compound & case & functional & remark & segregation energy relative to a substitutional site in bulk HfO$_2$ (negative = favorable segregation) [eV] \\
\hline
Zr substituting for Hf at the (011) twin boundary in monoclinic HfO2 & substituting for Hf 2.3 Å from the boundary plane, charge 0, one solute atom per 1.13 nm² & r²SCAN & not checked against measurements & -0.09 \\